Computed values

Compound, Method, Remark, Result
19° asymmetric boundary in hcp ruthenium where an (5 2 -7 -16) plane meets an (1 5 -6 -17) plane, r2SCAN, -, distance from the center of the largest interstitial hole to the nearest nucleus 2.09 Å
asymmetric Σ3 (55-1)/(117) tilt boundary about [1-10] in face-centred cubic aluminum, r2SCAN, -, maximum interstitial hole radius (hole center to nearest nucleus) 2.13 Å
Σ11 (113)[1-10] symmetric tilt grain boundary in fluorite CoSi2, r2SCAN, may include another fault beside the boundary; a lower structure may exist, maximum interstitial hole radius (hole center to nearest nucleus) 2.29 Å
Σ11 (113)[1-10] symmetric tilt grain boundary in rock-salt HfN, r2SCAN, -, maximum interstitial hole radius (hole center to nearest nucleus) 2.26 Å